formula; symmetry; functional; result
Ba4PdAu; P4/mmm; r²SCAN; ρλ along the worst axis 29.5 ×10⁻¹⁶ Ω m²
Cl6 Fr2 Sn1; Fm3̄m; r2SCAN+rVV10; "average net Bader charge per Fr atom 0.89 e; average net Bader charge per Sn atom 2.13 e; average net Bader charge per Cl atom -0.65 e"
Ca1 Ga2 Sn2 Sr1; P6₃/mmc; r²SCAN; "mean Sr Bader volume 21.9 Å^3; mean Ca Bader volume 14.2 Å^3; mean Ga Bader volume 24.0 Å^3; mean Sn Bader volume 38.7 Å^3"
HoS; Fm-3m; r²SCAN; "real part of the relative permittivity at 633 nm -8.8; imaginary part of the dielectric function at 633 nm 1.8"
Sr2Ir3PdSb4; P-4m2; r²SCAN; "unscreened Drude plasma energy 3.90 eV; smallest eigenvalue of the unscreened plasma frequency tensor 2.52 eV; lowest plasmon energy 15.09 eV; localized surface plasmon resonance quality factor −ε1/ε2 at 633 nm 0.53; solar absorptance αs (opaque) 43 %; visible transmittance T_vis at a film thickness of 10 nm 46 %"
La5 Rh1 S4; I4/mmm; r2SCAN+rVV10; "shear modulus μ 39.4 GPa; elastic modulus 102 GPa; Poisson's ratio 0.29; mass density 6.04 g/cm3; bulk modulus 82.5 GPa; Ranganathan–Ostoja-Starzewski anisotropy index 1.2"
Ga4 Ir1 Ru1 Y2; Amm2; r²SCAN; "average net Bader charge per Y atom 1.71 e; average net Bader charge per Ru atom -1.23 e; average net Bader charge per Ir atom -1.68 e; average net Bader charge per Ga atom -0.13 e"
Co1 Ga2 Ta1; P4/mmm; r²SCAN; "Ta 5d orbital occupancy per atom 4.1; barycentre of the filled part of the Ta 5d band referenced to the Fermi energy -2.63 eV; Co 3d orbital occupancy per atom 8.0; barycentre of the filled part of the Co 3d band referenced to the Fermi energy -1.79 eV; Ga 4s orbital occupancy per atom 1.0; barycentre of the filled part of the Ga 4s band referenced to the Fermi energy -7.75 eV"
N6 Na3 Nb2 Pa1; C2/m; r2SCAN shifted to the HSE06 gap; "refractive index in the long-wavelength limit 2.79; high-frequency relative permittivity 7.80; refractive index at 589 nm 3.14; double refraction at long wavelengths 0.722; birefringence value (Δn) at λ = 589 nm 0.983; direct-transition absorption onset at α = 1 × 10⁴ cm⁻¹ 2.64 eV"
Bi3AlSe6; Cmc21; r2SCAN+rVV10; "m*h,∥c 0.36 m_0; hole effective mass along the a axis 2.8 m_0; hole effective mass along [010] 4.4 m_0"
As2 Hg1 K2 Rb2; R3̄m; HSE; computed band gap 1.29 eV
CuPt-type PtAg; -; r²SCAN; "Pt 5d partial density of states at the Fermi level per eV per Pt atom 0.54; Ag 4d partial density of states at the Fermi level per eV per Ag atom 0.039"